| Compound | Symmetry | Method | Result |
|---|---|---|---|
| GeSb4Se7 | P-3m1 | r²SCAN+rVV10 | electron mass (in the ab plane) 0.15 m_e; electron mass (along c) 0.34 m_e |
| Al4AgRhY2 | #38 | DFT-r2SCAN | shear modulus 52.4 GPa; Young's modulus 132 GPa; Poisson ratio 0.26; density 5.36 g/cm³; hydrostatic bulk modulus 89.1 GPa; universal anisotropy index 0.73 |
| RbPt$_2$F$_{11}$ | Ibam | DFT-r2SCAN | magnetic moment 0.00 μB per atom |
| CsNaTcCl$_6$ | P$\bar{3}$1c | r²SCAN+rVV10 | electron density of states mass 15 m_e; effective density of conduction states at 300 K 1.5e+21 per cm³; distance to the next conduction band of its spin 0.00 eV; hole mass 8.1 m_e; hole density of states mass 7.4 m_e; effective density of valence states at 300 K 5.1e+20 per cm³ |
| CsUWO6 | Imma | r²SCAN+U | formation energy -2.77 eV per atom |
| NaFeI$_4$ | I$\bar{4}$ | DFT-HSE06 | calculated band gap 2.43 eV |
| Y$_2$CoPdAl$_4$ | Amm2 | DFT-r2SCAN | wavelength (dip in reflectance) 490 nm; reflectance (dip in reflectance) 50 % |
| Ag$_2$AuPSe$_4$ | I$\bar{4}$ | r²SCAN+rVV10 | formation energy -0.04 eV per atom |